Sc6RhTe2 (P31m), neutral Sc-on-Te antisite, 27-atom cell | DFT-r2SCAN | density of states within about 0.4 eV of the Fermi level: 0.925 states/eV per atom
VS2 (P63mc) | r2SCAN+rVV10 | density of states within about 0.4 eV of the Fermi level: 0.599 states/eV per atom
Zr2NbSe6, substitutional Te on the Se site (next to 1 Nb and 2 Zr) in a sheet, 1-in-18 replacement | r2SCAN+D3(BJ)-ATM | density of states within about 0.4 eV of the Fermi level: 0.426 states/eV per atom
(100) SrZn3 surface (C2/m), 15.2 Å thick layer | DFT-PBEsol | density of states within about 0.4 eV of the Fermi level: 0.529 states/eV per atom
Sc2Te (I4/mmm), substitutional W on the Sc site (5-fold site), 1-in-20 replacement | DFT-PBEsol | density of states within about 0.4 eV of the Fermi level: 0.938 states/eV per atom
Ba3Sn2BiO9 (P-3m1), neutral Bi-on-Sn antisite, 30-atom cell | DFT-PBEsol | density of states within about 0.4 eV of the Fermi level: 0.085 states/eV per atom
Sc3In5 (Cmmm), neutral Sc-on-In antisite (site 3 of 3), 32-atom cell | DFT-HSE06 | density of states within about 0.4 eV of the Fermi level: 0.498 states/eV per atom
SrMo6PS7 (R-3), large pair separation | DFT (LDA) | density of states within about 0.4 eV of the Fermi level: 0.510 states/eV per atom
SrNi4O8 (R-3m), substitutional Rh on the Ni site (site 1 of 2), 1-in-8 replacement | BEEF-vdW | density of states within about 0.4 eV of the Fermi level: 0.577 states/eV per atom | spin polarisation near the Fermi level: 44.85 % | net spin moment of the cell: 2.941 μB | largest spin moment on one atom: 1.143 μB
ZnC (P-3m1), neutral Zn-site vacancy, 36-atom supercell | r2SCAN+rVV10 | density of states within about 0.4 eV of the Fermi level: 0.157 states/eV per atom
Sr2CuO3 (Immm), Be substituting for Cu, 1 in 5 | DFT-PBEsol (remark: doubtful: the average over energy may be far from the value at the Fermi level itself, and can even change the other way) | density of states within about 0.4 eV of the Fermi level: 0.131 states/eV per atom
Ta2Nb (I4/mmm), neutral Ta-site vacancy, 27-atom supercell | DFT-r2SCAN | density of states within about 0.4 eV of the Fermi level: 1.254 states/eV per atom